## Os2Al3 [I4/mmm], unsupported 0.67-nm-thick nanosheet with (101) faces, made, 11 atomic layers, symmetric Al termination, as-cut d12 = 0.59 Å to the subsurface Al layer, T = 300 K, I ∥ [010], atomic-sphere projection
r2SCAN results
G_layer/G_total (ballistic, layer 1 from the top, Al): 1.5 %
G_layer/G_total (ballistic, layer 2 from the top, Al): 3.0 %
G_layer/G_total (ballistic, layer 3 from the top, Os): 29.3 %
G_layer/G_total (ballistic, layer 4 from the top, Os): 14.2 %
G_layer/G_total (ballistic, layer 5 from the top, Al): 1.6 %
G_layer/G_total (ballistic, layer 6 from the top, Al): 0.9 %

## TiSi2 (titanium disilicide) [Cmcm], free-standing [100] nanowire (d = 1.04 nm), 21 atoms/cell, cell formula Ti7Si14, 300 K, I ∥ wire axis, site-projected within atomic spheres
r2SCAN results
relative contribution of under-coordinated atoms to the ballistic conductance: 84.0 %

## Ni2Si (dinickel silicide) [Pnma], free-standing [010] nanowire (d = 1.05 nm), 30 atoms/cell, cell formula Ni20Si10, 300 K, I ∥ wire axis, site-projected within atomic spheres
r2SCAN results
remark: magnetic here, unlike the bulk, perhaps spuriously; functionals differ widely on its moments; its moments gain little, and may vanish with more k-points
relative contribution of under-coordinated atoms to the ballistic conductance: 67.0 %

## Al3Sc (scandium trialuminide) [Pm-3m], unsupported 3.07-nm-thick nanosheet with (111) faces, made, thickness: 13 atomic layers, top-side adsorbate: ordered O at 3.5 atoms/nm², temperature: 300 K, transport direction: [10-1], partitioning: atomic-sphere projection
r2SCAN results
G_layer/G_total (ballistic, layer 6 from the top, Al/Sc): 8.6 %
G_layer/G_total (ballistic, layer 7 from the top, Al/Sc): 8.2 %
G_layer/G_total (ballistic, layer 8 from the top, Al/Sc): 7.9 %
G_layer/G_total (ballistic, layer 9 from the top, Al/Sc): 7.8 %
G_layer/G_total (ballistic, layer 10 from the top, Al/Sc): 6.6 %
G_layer/G_total (ballistic, layer 11 from the top, Al/Sc): 6.4 %

## PtAl2 (platinum dialuminide) [Fm-3m], unsupported 1.25-nm-thick nanosheet with (110) faces, made, 6-layer slab at 300 K, current in the [1-10] direction, from site projections within atomic spheres
r2SCAN results
G_layer/G_total (ballistic, layer 1 from the top, Al/Pt): 16.3 %
G_layer/G_total (ballistic, layer 2 from the top, Al/Pt): 17.2 %
G_layer/G_total (ballistic, layer 3 from the top, Al/Pt): 16.5 %

## TaN (tantalum(III) nitride) [Fm-3m], unsupported 2.92-nm-thick nanosheet with (111) faces, made, conduction along [10-1] at 300 K, decomposed by atomic-sphere projection, 23 layers of atoms, each face ending in tantalum
r2SCAN results
G_layer/G_total (ballistic, layer 1 from the top, Ta): 5.9 %
G_layer/G_total (ballistic, layer 2 from the top, N): 1.4 %
G_layer/G_total (ballistic, layer 3 from the top, Ta): 6.2 %
G_layer/G_total (ballistic, layer 4 from the top, N): 1.3 %
G_layer/G_total (ballistic, layer 5 from the top, Ta): 7.8 %
G_layer/G_total (ballistic, layer 6 from the top, N): 1.3 %

## Al2Sc [Fd-3m], unsupported 0.36-nm-thick nanosheet with (110) faces, made, conduction along [1-10] at 300 K, decomposed by atomic-sphere projection, 3 layers of atoms, each face ending in aluminum
r2SCAN results
remark: magnetic here, unlike the bulk, perhaps spuriously
G_layer/G_total (ballistic, layer 1 from the top, Al): 12.9 %
G_layer/G_total (ballistic, layer 2 from the top, Al/Sc): 74.2 %

## Ti (titanium) [P63/mmc], unsupported 1.86-nm-thick nanosheet with (0001) faces, made, 8-layer slab at 300 K, current in the [11-20] direction, from site projections within atomic spheres
r2SCAN results
remark: magnetic here, unlike the bulk, perhaps spuriously; functionals differ widely on its moments
fraction of the ballistic conductance carried by layer 1 from the top: 12.2 %
fraction of the ballistic conductance carried by layer 2 from the top: 11.8 %
fraction of the ballistic conductance carried by layer 3 from the top: 13.2 %
fraction of the ballistic conductance carried by layer 4 from the top: 12.8 %

## CoSi [P213], free-standing 1.77 nm thick (111) film, 28 atomic layers, unlike faces with the top one Co-terminated and cut 0.71 Å above the next Si layer, 300 K, current along [10-1], by projection on atomic spheres
r2SCAN results
remark: magnetic here, unlike the bulk, perhaps spuriously; functionals differ widely on its moments
G_layer/G_total (ballistic, layer 13 from the top, Co): 2.5 %
G_layer/G_total (ballistic, layer 14 from the top, Si): 0.4 %
G_layer/G_total (ballistic, layer 15 from the top, Co): 6.7 %
G_layer/G_total (ballistic, layer 16 from the top, Si): 0.2 %
G_layer/G_total (ballistic, layer 17 from the top, Co): 1.6 %
G_layer/G_total (ballistic, layer 18 from the top, Si): 0.4 %

## WC (tungsten monocarbide) [P-6m2], unsupported 3.03-nm-thick nanosheet with (10-10) faces, made, 24 atomic planes, asymmetric terminations, upper face ending in C, 300 K, conduction in the [0001] direction, site-projected within atomic spheres
r2SCAN results
remark: magnetic here, unlike the bulk, perhaps spuriously; functionals differ widely on its moments; another spin state competes
G_layer/G_total (ballistic, layer 13 from the top, C): 0.7 %
G_layer/G_total (ballistic, layer 14 from the top, W): 4.3 %
G_layer/G_total (ballistic, layer 15 from the top, C): 0.7 %
G_layer/G_total (ballistic, layer 16 from the top, W): 3.9 %
G_layer/G_total (ballistic, layer 17 from the top, C): 0.6 %
G_layer/G_total (ballistic, layer 18 from the top, W): 3.3 %

## Cu2Al3 [P-3m1], unsupported 0.43-nm-thick nanosheet with (10-10) faces, made, conduction along [1-210] at 300 K, decomposed by atomic-sphere projection, 4 layers of atoms, each face ending in aluminum
r2SCAN results
G_layer/G_total (ballistic, layer 1 from the top, Al): 16.5 %
G_layer/G_total (ballistic, layer 2 from the top, Al/Cu): 33.5 %

## CuAl2 [I4/mcm], free-standing 1.12 nm thick (101) film, 18 atomic layers, both faces Al-terminated and cut 0.34 Å above the next Cu layer, with 4.3 N atoms/nm² adsorbed in an ordered layer on the top face, 300 K, current along [1-1-1], by projection on atomic spheres
r2SCAN results
remark: partly reconstructed from the ideal cut
G_layer/G_total (ballistic, layer 6 from the top, Al): 2.9 %
G_layer/G_total (ballistic, layer 7 from the top, Al): 3.1 %
G_layer/G_total (ballistic, layer 8 from the top, Cu): 9.3 %
G_layer/G_total (ballistic, layer 9 from the top, Al): 3.9 %
G_layer/G_total (ballistic, layer 10 from the top, Al): 4.0 %
G_layer/G_total (ballistic, layer 11 from the top, Cu): 10.0 %